First-principles data

With HSE06 ΔSCF on r2SCAN+rVV10 geometries, we obtain for a C atom (in C11H24N3Zr; bonded to 3 H, N and Zr) of reacted ZrCp(NMe2)3 (turned into C11H24N3Zr (with H from the slab, on Hf and O)) on (001)-oriented monoclinic HfO2 after surface hydroxylation (7.6 × 10¹⁴ OH/cm² in bridging sites) (surface concentration Γ = 0.95 nm⁻²) (remark: its lab check passed, but had no case like this; other products may be lower) a core-level C 1s binding energy (from the vacuum level of the adsorbate-free surface, calibrated to one measured line) of 290.25 eV.

With r2SCAN ΔSCF on r2SCAN+rVV10 geometries, we obtain for a C atom (in a molecule with no bond to the surface; bonded to 4 C) of intact adsorbed dicobalt hexacarbonyl tert-butylacetylene on α-cristobalite SiO2(101) with 4.9 single silanols per nm² (coverage 0.61 per nm²) (remark: its lab check passed, but had no case like this) a core-level C 1s binding energy (from the vacuum level of the adsorbate-free surface, calibrated to one measured line) of 290.73 eV.